{"formula": "bare monoclinic HfO2(-111)", "case": "one impact of a neutral 25 eV C atom, incident along the normal, aimed at a point 0.1 Å from the highest Hf atom, on a line that passes 1.69 Å from O at the top and 0.10 Å from Hf 0.9 Å below the top, slab at 0 K", "xc": "DFT-r2SCAN", "remark": "not checked against measurements; one trajectory, not a mean; too near zero to tell its sign", "lasting change in total energy on going from the undisturbed target and free incident particle to the relaxed target plus any departed particles at rest [eV]": 0.11}
{"formula": "Si(100)-(2×1) surface with all dimers doubly occupied by Br (one per dimer atom)", "case": "one impact of a neutral 50 eV Ar atom, incident along the normal, on a line that passes 0.93 Å from Br 2.1 Å above the top and 0.70 Å from Si at the top, slab at 0 K", "xc": "PBEsol on r2SCAN geometries", "remark": "not checked against measurements; one trajectory, not a mean", "lasting change in total energy on going from the undisturbed target and free incident particle to the relaxed target plus any departed particles at rest [eV]": 6.01}